Calculated properties

When Ti₂CrZn (P4/mmm, No. 123) is calculated with TM, the electronic density of states near the Fermi level (within about 0.2 eV) is 0.979 states/eV per atom and the ⟨v_F⟩ is 2.721 10⁵ m/s.